- wurtzite AlN [P63mc], Ti on Al's site next to interstitial H, net spin 0 μB at charge +2 and 1 μB at charge +1, in a metastable form at charge +2: HISS (remark: one charge is never the lowest (negative U); the pair isn't bound at some charges; such values missed their lab check) luminescence band width at 0 K for capture of an electron by the defect with charge +2 0.66 eV, FWHM at 0 K of the luminescence from hole capture by a centre of charge +1 0.63 eV
- 3C-SiC, W replacing Si (WSi), 3C polytype, charge +1, spin 1/2, about D2d symmetry, nucleus: Si with 4 C at 1.88 to 1.89 Å, 4.36 Å from the atom with the most spin, mean of 4 alike: r²SCAN on HSE06 geometries ∫(ρ↑ − ρ↓) dV over the atom's Voronoi cell 0.000 electrons
- HCO on acac-precovered Rh(111) (1.3 acac/nm²), 1.57 nm² cell, acac: acetylacetonate: optB88-vdW//rev-vdW-DF2 (remark: the same calculation in rev-vdW-DF2 missed its lab check on clean surfaces) formation energy referenced to gas-phase CH4, H2O and H2 1.13 eV
- uncovered, distorted (100) face of TaN in its cubic phase, surface N atom (bonded to 4 Ta, and to Si of the adsorbate; 0.4 Å above the adsorbate-free surface's top heavy atom) beside reacted SiMe3(OMe) (split into C3H9Si (on N) and CH3O (on Ta)), coverage = 0.65/nm2: r²SCAN+rVV10 (remark: the thin slab distorts; the surface is metastable, as it has a lower form; other products may be lower) length of the shortest nitrogen–tantalum bond 2.20 Å, maximum bond distance r_max(N–Ta) 2.37 Å, N–Si bond length to the adsorbate 1.77 Å